intermetallic NbMo7 [Cmmm, #65]
functional: DFT (PBEsol)
remark: without LO-TO splitting
highest-frequency Γ mode without LO–TO splitting: 273 1/cm

intermetallic Nb2RuNiSn2 [I-42d, #122]
functional: TPSSh
computed E_g (direct): 0.904 eV

Ag2Cu3Zn [P4/mmm]
functional: DFT (PBEsol)
bulk modulus K: 138 GPa

Fr2CsI3Cl6 [C2/m]
functional: r2SCAN meta-GGA
volume per atom: 37.1 Å^3/atom

indium gallium phosphide (InGa2P3) [I-4m2, #119], -1.2% biaxial strain in the (001) plane
functional: DFT (PBEsol)
lowest zone-centre optic mode frequency (negative when imaginary): 70.01 1/cm
isotropic average of the lattice thermal conductivity tensor at 300 K: 45.14 W/m-K
κ_L perpendicular to c at 300 K: 50.81 W/m-K
orientation-averaged phonon thermal conductivity at 300 K for isotopically pure material: 47.23 W/m-K

intermetallic NbGa [Cmcm, #63], -1.5% biaxial strain in the (010) plane, other dimensions held
functional: rSCAN
computed bandgap energy: 0.00 eV

InAlGaB2N5 [Cm, #8], -1.6% biaxial strain in the (001) plane
functional: DD-r²SCANH
computed E_g (direct): 3.766 eV

InSbTe3 [Cmc21, #36]
functional: r²SCAN+D3(BJ)
mass per unit volume: 6.318 g/cm^3
average nearest-neighbor distance: 2.938 angstrom
cell parameter a: 4.261 angstrom
lattice parameter b: 21.11 angstrom
c-axis length: 7.238 angstrom
average distance from the Te site to its first coordination shell: 3.043 angstrom

gold indium tin antimonide (Au2InSn2Sb) [P-4m2, #115]
functional: DFT (PBEsol)
ρ_0λ along c: 11.96 10⁻¹⁶ Ω m²

intermetallic AgRh4Ti5 [P4/mmm, #123]
functional: r²SCAN+rVV10
average DOS within approximately ±0.2 eV of the Fermi level: 1.110 states/eV per atom

Hg3MgSeTe3 [Amm2, #38]
functional: HSE06 hybrid DFT
remark: doubtful: it includes the strain energy of another functional's geometry
formation enthalpy: -0.46 eV per atom

intermetallic PtPdPb [C2/m, #12]
functional: PET-OMat-S (machine-learned potential)
bulk modulus K: 112 GPa